DFT results

compound & symmetry & system & method & remark & total magnetic moment per atom [μ_B/atom] \\
\hline
AlCoNiTi & #216 & - & PBEsol+SOC & - & 0.06 \\
FeMnZn$_4$ & #123 & under uniaxial strain of +1.6% in the [100] direction & r2SCAN meta-GGA & - & 1.08 \\
AuCrS₂ & R-3m & -2% biaxial strain in the (10-10) plane & r2SCAN meta-GGA & - & 0.00 \\
Zr2Ti2CoIrSi4 & C222 & - & DFT-LDA & - & 0.04 \\
Ga$_2$NiRh$_3$ & #164 & shear strain of +2.25% between the [0001] and [11$\bar{2}$0] directions & LDA (VWN) & - & 0.00 \\
GaInMnTe$_4$ & #82 & - & HSE06 hybrid DFT & not the ground state & 0.71 \\
AlBiLaO$_6$Ru & #146 & - & TPSS & - & 0.10 \\
CdI2-type I$_2$V & #164 & under uniaxial strain of +3% in the [1$\bar{1}$00] direction & rVV10 & - & 1.00 \\